{"compound": "Si4O5N2 (amorphous)", "system": "one Kr atom, at one supercell's bottleneck, ringed by 6 Si, 3 N and 3 O atoms and centred 1.98 Å from the nearest atom of the empty host, with a closest Kr–O contact of 2.69 Å", "method": "r²SCAN+rVV10", "remark": "not checked against measurements; a learned potential made the glass", "percolation barrier for permeation through the glass, measured from the free gas [eV]": 2.52, "migration barrier from the lowest-energy site to the highest saddle point on the most favorable path through the glass [eV]": 2.81, "ZPE-corrected minus uncorrected permeation barrier [eV]": 0.02}
{"compound": "Si2ON2", "space_group": "Cmc21", "system": "Y on Si's site", "method": "DD-RSH-CAM", "remark": "this method missed its lab check", "maximum stable charge state [e]": 3, "lowest stable charge state q [e]": -1}
{"compound": "H transfer to the surface, SiH2OC(CF3)(CHC(CF3)(O))* → SiHOC(CF3)(CHC(CF3)(O))* + H*, on Ir(111)", "method": "optB88-vdW//rev-vdW-DF2", "remark": "not checked against measurements; a pose with a barely broken bond is lower", "ΔE_rxn (species adsorbed separately) [eV]": -0.91}
{"compound": "C5H8O2 (solvent: water)", "system": "singlet, protonated at C; ligand, in any protonation state: acetylacetonate", "method": "B3LYP-D4/C-PCM with 12 explicit outer waters", "mean number of hydrogen bonds accepted from the solute by outer-shell water molecules": 0.0, "mean H-bond count with outer waters (solute as acceptor)": 3.7}
{"compound": "cubic In2O3", "system": "substitutional fluorine impurity at the oxygen site, q = +1", "method": "DFT (r2SCAN)", "off-center displacement of F [angstrom]": 0.11}
{"compound": "amorphous phase of In-Ga-Zn-O with 2:1:1 cation stoichiometry", "system": "O atom (neighbours Ga at 1.82 Å (which has 4 O), In at 2.08 Å (5 O), In at 2.23 Å (6 O); 3.39 Å from the defect) at an O vacancy (charge 0; the missing O was bonded to 3 In and 1 Zn; nearest metals Zn at 1.7 Å, In at 1.8 Å, In at 2.2 Å, In at 2.6 Å and Zn at 3.5 Å), smeared by 1 eV, energy axis anchored to the peak position measured for ZnO", "method": "r²SCAN with a full core hole", "remark": "not checked against measurements; a learned potential made the glass", "O K-edge absorption cross section at the 1st of 2 peaks [Mb]": 1.01, "absolute height of the 2nd of 2 peaks in the oxygen K-edge absorption spectrum [Mb]": 0.88}
{"compound": "aniline adsorbed on bare Si(100), with buckled dimers (p(2×2))", "system": "intact molecule, surface coverage 0.85 nm^-2", "method": "r²SCAN+rVV10", "deformation energy of the surface [eV]": 0.80, "adsorbate preparation energy [eV]": 2.54, "ΔE_int of the deformed adsorbate and slab [eV]": -5.46, "ΔEc,nl on adsorption (nonlocal dispersion term) [eV]": -0.43}
{"compound": "gas-phase reaction ZnHCl → ZnCl + H", "method": "a collision-limit estimate on ωB97M(2)//PBE0-D3(BJ)", "remark": "not checked against measurements", "log10 of an upper bound on the high-pressure rate constant in s⁻¹ at 200 °C": -20.5, "log10 of an upper bound on the high-pressure rate constant in s⁻¹ at 300 °C": -14.0, "log10 of an upper bound on the high-pressure rate constant in s⁻¹ at 400 °C": -9.5}